crystal & symmetry & functional & result \\
\hline
Sc3Ru3Ge2B & P-62m & r²SCAN & states at the Fermi level per eV per atom of its element (Sc 3d) 0.24; states at the Fermi level per eV per atom of its element (Ru 4d) 0.36; states at the Fermi level per eV per atom of its element (Ge 4s) 0.007; states at the Fermi level per eV per atom of its element (Ge 4p) 0.30; states at the Fermi level per eV per atom of its element (B 2p) 0.057 \\
BaIn$_{4}$ & No. 2 & r²SCAN & states at the Fermi level per eV per atom of its element (Ba 5d) 0.23; states at the Fermi level per eV per atom of its element (In 5s) 0.050; states at the Fermi level per eV per atom of its element (In 5p) 0.24 \\
Ga$_{2}$Ir$_{2}$PdZnZr$_{3}$ & No. 38 & r²SCAN & states at the Fermi level per eV per atom of its element (Zr 4d) 0.53; states at the Fermi level per eV per atom of its element (Ir 5d) 0.37; states at the Fermi level per eV per atom of its element (Pd 4d) 0.16; states at the Fermi level per eV per atom of its element (Zn 3d) 0.008; states at the Fermi level per eV per atom of its element (Ga 4s) 0.026; states at the Fermi level per eV per atom of its element (Ga 4p) 0.38 \\
BiCuPd$_{6}$ & No. 123 & r²SCAN & states at the Fermi level per eV per atom of its element (Pd 4d) 0.78; states at the Fermi level per eV per atom of its element (Cu 3d) 0.25; states at the Fermi level per eV per atom of its element (Bi 6s) 0.078; states at the Fermi level per eV per atom of its element (Bi 6p) 0.22 \\
As$_{2}$La$_{6}$P$_{3}$Te & No. 12 & r2SCAN+rVV10 & states at the Fermi level per eV per atom of its element (Te 5p) 0.044 \\
Mn$_{2}$Zn$_{5}$ & No. 15 & r²SCAN & states at the Fermi level per eV per atom of its element (Mn 3d) 0.67; states at the Fermi level per eV per atom of its element (Zn 3d) 0.010 \\
Ba2Pd5Si4 & Cmce & r²SCAN & states at the Fermi level per eV per atom of its element (Ba 5d) 0.44; states at the Fermi level per eV per atom of its element (Pd 4d) 0.19; states at the Fermi level per eV per atom of its element (Si 3p) 0.36 \\
Mo$_{2}$NbTa$_{8}$ & No. 12 & r²SCAN & states at the Fermi level per eV per atom of its element (Ta 5d) 0.86; states at the Fermi level per eV per atom of its element (Nb 4d) 1.11; states at the Fermi level per eV per atom of its element (Mo 4d) 0.59 \\
BaSr4Fe5O15 & Cmmm & r2SCAN+U & states at the Fermi level per eV per atom of its element (Ba 5d) 0.002; states at the Fermi level per eV per atom of its element (Sr 4d) 0.002; states at the Fermi level per eV per atom of its element (Fe 3d) 0.11; states at the Fermi level per eV per atom of its element (O 2p) 0.16 \\
Al$_{2}$IrPdTi$_{2}$ & No. 187 & r²SCAN & states at the Fermi level per eV per atom of its element (Ti 3d) 1.30; states at the Fermi level per eV per atom of its element (Ir 5d) 0.45; states at the Fermi level per eV per atom of its element (Pd 4d) 0.22; states at the Fermi level per eV per atom of its element (Al 3p) 0.39 \\
Gd$_{7}$Pt$_{3}$ & No. 186 & r²SCAN & states at the Fermi level per eV per atom of its element (Gd 5d) 0.62; states at the Fermi level per eV per atom of its element (Gd 4f) 0.029; states at the Fermi level per eV per atom of its element (Pt 5d) 0.082 \\
TiMnSi2 & Pbam & r²SCAN & states at the Fermi level per eV per atom of its element (Ti 3d) 0.51; states at the Fermi level per eV per atom of its element (Mn 3d) 0.50; states at the Fermi level per eV per atom of its element (Si 3p) 0.073 \\